DFT results

r2SCAN with semicore states run on amorphous phase of InGaZnO4 (3 K/ps quench), In atom (bonded to 5 O at 2.08 to 2.39 Å), defect-free, melt-quenched sample 3 (remark: such values missed their lab check, which had only other elements; a learned potential made the glass) finished: ¹¹⁵In C_Q = 194 MHz